According to DFT (r2SCAN), SiC (P6₃mc, hexagonal) (polytype 4H, unconfined compression, loading axis [10-10]) has an interatomic distance of the most elongated Si-C neighbor pair at 18% strain in compression of 1.874 angstrom, an interatomic distance of the most elongated Si-C neighbor pair at 19% strain in compression of 1.881 angstrom and an interatomic distance of the most elongated Si-C neighbor pair at 20% strain in compression of 1.889 angstrom.